Calculated properties

We ran r²SCAN on Co2FeNi2 (0001) (R-3m, No. 166) (10.1 Å thick) and found that its surface energy per unit area is 2.58 J/m².
We ran PET-MAD-S 1.6 (machine-learned potential) on AlGa2In3P4Sb2 (Cm, No. 8) and found that its volume per atom is 25.8 Å3/atom.
When neutral interstitial C in CoPt6Sn (P4/mmm, No. 123) (32-atom supercell) is calculated with r2SCAN+rVV10, the electronic density of states near the Fermi level (within about 0.4 eV) is 0.657 states/eV per atom, the DOS spin polarization near E_F is 7.61 % and the largest atomic spin magnetic moment is 2.447 μ_B.
We ran r²SCAN on a Zn dopant on a Cu site (site 2 of 2) in BaCuSr (P1, No. 1) (site fraction 1/12) (remark: doubtful: the moment doesn't fit the electron count, so bands are partly filled on this k-mesh) and found that its computed gap between the highest occupied and lowest unoccupied levels is 0.000 eV.
When a Cd dopant on a Ga site in CrGa2Nb6 (P31m, No. 157) (site fraction 1/6) is calculated with HSE, the substitution energy is 2.20 eV.
When a Cl dopant on a F site in cubic perovskite CuF3K (16.7% Cl substitution) is calculated with r²SCAN, the average of the 2 shortest interatomic distances from the doping site is 2.256 Å and the ΔV_atom/V_atom is 11.82 %.
When the (10-10) surface of MgYAl4 (P-3m1) (14.3 Å film) is calculated with r2SCAN+rVV10+SOC, the electronic density of states near the Fermi level (within about 0.2 eV) is 0.491 states/eV per atom.
When PtPd3Ni4 (I4/mmm) is calculated with r²SCAN, the electronic density of states near the Fermi level (within about 0.2 eV) is 1.195 states/eV per atom, the DOS spin polarization near E_F is -75.97 % and the largest atomic spin magnetic moment is 0.948 μ_B.
We ran GGA-PBEsol on LaLuO3 (11-20) (P3m1, No. 156) (3.7 Å thick) and found that its electron affinity χ is 1.62 eV.
We ran r²SCAN on a neutral Al-site vacancy (site 3 of 6) in Al6AsGaP6 (R3m, No. 160) (42-atom supercell) and found that its computed largest energy gap near the Fermi level is 0.833 eV and its computed gap between the highest occupied and lowest unoccupied levels is 0.000 eV.
We ran GGA-PBEsol on LaZn4 (1 1 0) (Cmcm, No. 63) (15.9 Å thick) and found that its surface energy per unit area is 1.09 J/m².
We ran r²SCAN on AgY4Zn (1 1 0) (P4/mmm, No. 123) (5.0 Å thick) and found that its electronic density of states near the Fermi level (within about 0.2 eV) is 1.080 states/eV per atom.
We ran HISS on a Ta dopant on a Zr site in MgPdZr (P31m, No. 157) (site fraction 1/9) and found that its electronic density of states near the Fermi level (within about 0.4 eV) is 0.636 states/eV per atom.
When antiferrodistortive O3SrTi is calculated with HSE, the formation energy from the elements is -3.32 eV/atom. In the lab, O3SrTi (Pm-3m) shows a formation enthalpy of -1672.4 kJ/mol (298 K).
When GaMg4Sn5 (1 1 0) (P4/mmm, No. 123) (9.4 Å thick) is calculated with GGA-PBEsol, the surface energy per unit area is 0.52 J/m².
We ran r²SCAN on a vanadium dopant on a Ge site in LT-GePtTi (12.5% V substitution) and found that its cell parameter a is 5.967 Å, its average of the 4 shortest interatomic distances from the doping site is 2.528 Å and its ΔV_atom/V_atom is 0.863 %.
When a two-dimensional crystal of Ga2SSe (R3m, No. 160) (1-layer) is calculated with LDA, the orientationally averaged effective hole mass (harmonic average) is 3.033 m₀.
We ran GGA-PBEsol on a neutral Au-site vacancy in AuPtTi6 (Pm-3, No. 200) (relative to the pure elements, supercell of 32 atoms) and found that its ΔE_f is 4.44 eV.
We ran GGA-PBEsol on Er substituting for Ca in orthorhombic CaZrO3 (Pnma) (1 in 8) and found that its cell parameter a is 5.749 Å, its lattice parameter b is 7.974 Å, its unit-cell parameter c is 5.551 Å, its average of the 8 shortest interatomic distances from the doping site is 2.515 Å and its ΔV_atom/V_atom is 0.081 %.
We ran HSE on a neutral native Y interstitial in AlTe2Y6 (P-62m, No. 189) (27-atom supercell) and found that its electronic density of states near the Fermi level (within about 0.4 eV) is 0.743 states/eV per atom.
When In2CS (P-4m2) is calculated with HSE, the computed band gap is 1.19 eV.
We ran vdW-DF2 on AsS2Sc4 (Cmcm, No. 63) and found that its electronic density of states near the Fermi level (within about 0.4 eV) is 0.638 states/eV per atom.
We ran r²SCAN on Sc6Si2C (Fm-3m) and found that its cell parameter a is 8.760 Å, its mass density is 3.339 g/cm3, its mean distance to the closest neighbouring atom is 2.379 Å and its shortest nearest-neighbor distance is 2.173 Å.
We ran LDA on a N dopant on a P site in ordered chalcopyrite P2SnZn (site fraction 1/16) and found that its computed largest energy gap near the Fermi level is 0.451 eV and its computed gap between the highest occupied and lowest unoccupied levels is 0.451 eV. Experimentally, undoped P2SnZn (I-42d) has a band gap of 1.45 eV (298 K).